Computed values

| compound | space group | case | functional | remark | result |
|---|---|---|---|---|---|
| TiN(001)/m-HfO₂(010)/TiN(001) stack with 3.7 extra O atoms per nm² | - | Ti atom (bonded to 2 O at 1.91 to 2.51 Å and 5 N at 2.11 to 2.40 Å; bonded to the added O; 0.3 Å outside the electrode's outer plane) at interstitial O (2.0 Å into the monoclinic HfO2(010) from the electrode's outer plane) in a stack | LAK ΔSCF on r2SCAN geometries | atoms' shifts narrowly missed their lab check; one small model of the interface; includes a wider rearrangement of the stack | BE(Ti 2p3/2) from the Fermi level after calibration against a single measured line 456.08 eV; E_B(Ti 2p) − mean E_B(Ti 2p, defect-free electrode interior) 1.24 eV |
| SiMe3(NMe2) adsorbed on bare α-Al2O3(0001) | - | non-dissociative adsorption, θ = 0.73 nm⁻² | r2SCAN+rVV10 | - | energy cost of deforming the surface to its adsorbed geometry 0.45 eV; adsorbate deformation energy 0.23 eV; interaction energy (E_int) of the distorted fragments, adsorbate and surface -3.04 eV; dispersion component of the adsorption energy from the nonlocal correlation functional -0.53 eV |
| polar orthorhombic ZrO₂ (space group 29) with cation-site Sc at 6.25% and compensating O vacancies on 1.56% of the O sublattice | - | (111) film, +2% biaxial strain, Zr₃₀Sc₂O₆₃ SQS cell, single domain, axis 1 = long axis, axis 3 ∥ P (fluorite reference) | r2SCAN+rVV10 | not checked against measurements | d33,f along the film normal 1.16 pm/V |
| HfNiAl intermetallic | P6̄2m | r2SCAN lattice parameters and atomic positions | LAK + Boltzmann transport with a constant mean free path | the same calculation in r2SCAN missed its lab check; so anisotropic that a polycrystal's value can lie far from the mean | ordinary low-field Hall coefficient R_H for B ∥ a at 295 K (negative for electrons) 2.43 ×10⁻¹⁰ m³/C; ordinary part of the weak-field Hall coefficient at 295 K for H//c (R_H < 0 if electron-like) 107 ×10⁻¹⁰ m³/C; direction-averaged ordinary low-field Hall coefficient R_H at 295 K (negative for electrons) 37.4 ×10⁻¹⁰ m³/C |
| the gas-phase dissociative electron attachment e⁻ + Hf(NMe2)3 → Hf(NMe2)2 + NMe2⁻ | - | - | B2GP-PLYP-D3(BJ)//ωB97X-D3(BJ) | not checked against measurements | reaction threshold energy from thermochemistry at 0 K 3.33 eV |
| gas-phase dissociative ionization e⁻ + Et2S2 → CH3CH2S⁺ (rearranged) + CH3CH2S + 2 e⁻ | - | parent molecule: diethyl disulfide | B2GP-PLYP-D3(BJ)//ωB97X-D3(BJ) | not checked against measurements | reaction threshold energy from thermochemistry at 0 K 9.87 eV |
| first transition state in the aqueous cleavage of the Si-Si bond of Si(SiH3)2(OH)-SiH3 (a cluster model of silicon) by HO2⁻ (keeping its O-O bond) | - | 3 further explicit waters, etchant at 1 mol/L, associative path; at this point: Si-O forms | B3LYP-D4/C-PCM | - | Si–Si_LG distance (LG: leaving group) 2.352 angstrom; absolute value of the imaginary frequency 88 cm⁻¹; silicon–oxygen separation along the forming bond 2.301 angstrom; angle between the incoming and leaving groups at the reaction center 82 degrees |
| ZrSi (zirconium silicide) | Cmcm | point defect Si_Zr | PBEsol + dilute-defect thermodynamics | not checked against measurements | E_f^eff (300 °C, stoichiometric) 2.97 eV; Arrhenius formation energy at 300 °C in Si-rich material (0.2 at.% excess Si) 0.00 eV; Arrhenius formation energy at 300 °C in Zr-rich material (0.2 at.% excess Zr) 7.84 eV |
| monoclinic ZrO₂ | P2₁/c | point defect As_O, charge 0, spin 1/2, on the O site with 3 Zr at a mean 2.09 Å, about C1 symmetry, nucleus: O with 4 Zr at 2.18 to 2.27 Å, 2.81 Å from the atom with the most spin | r2SCAN on HSE06 geometries | this charge is never the stable one | ¹⁷O nuclear quadrupole coupling e²Qq/h -0.58 MHz; ∫(ρ↑ − ρ↓) dV over the atom's Voronoi cell 0.077 electrons |
| NiSi (nickel silicide) | Pnma | freestanding 1.17 nm (010) film, 7 atomic layers thick, top surface covered by an ordered nitrogen overlayer at 3.5 atoms nm⁻² | RPBE on rescaled r2SCAN geometries | - | DOS at E_F per conductor atom 0.291 states/(eV atom) |
| ZrN (zirconium nitride) | Fm3̄m | freestanding 0.63-nm-diameter nanowire oriented along the [100] direction, 12 atoms per unit cell, composition Zr₆N₆ | PBEsol on rescaled r2SCAN geometries | - | g(E_F), electronic density of states per atom at the Fermi level 0.375 states/(eV atom) |
| single gas-phase pair of neutral Br and Os atoms | - | lowest state found, impact parameter b = 0, vs. E_cm | scalar-relativistic MP2 | not checked against measurements | closest-approach distance at 300 eV 0.927 angstrom; closest-approach distance at 1000 eV 0.685 angstrom; closest-approach distance at 3000 eV 0.506 angstrom |
| CoCp(CO)2 adsorbed on amorphous InGaZnO4 with 6.9 OH per nm² | - | coverage 0.86 per nm², intact | ωB97M-V//r2SCAN+rVV10 | not checked against measurements; one small patch, and a learned potential made the glass; the surface is metastable, as it has a lower form | E_ad (negative values indicate attraction to the surface) -0.86 eV |
| gas-phase electron–RuF₃Cl collision process yielding the RuF₃⁺ fragment ion, a neutral Cl atom and 2 free electrons | - | - | CCSD(T)//ωB97X-D3(BJ) | not checked against measurements; some of this molecule's thresholds have a large triples correction; a ground state's spin is unsure | reaction threshold energy from thermochemistry at 0 K 13.10 eV |
| α-cristobalite SiO₂(101) surface with 4.9 single silanols/nm² | - | etch step (*O)3SiF + COF2(g) → (*O)2SiF2 + *OCOF (COF2 breaking the Si-O back bond), in-plane cell area of 1.63 nm² | HSE06-D3(BJ)//r2SCAN+rVV10 with a CCSD(T) cluster correction | not checked against measurements | pre-reaction adsorption energy (negative = favorable) -0.43 eV; relative energy of the product (separated reactants = 0) 0.06 eV |
| the reaction cyclo[CH2CH2CH2CH2CH]* → cyclo[CH2CH2CH2CHCH]* + H* on Si-terminated MnP-type RhSi(011) (axes b < a < c) | - | - | rev-vdW-DF2 | this method missed its lab check | transition-state energy relative to the adsorbed reactant 1.17 eV |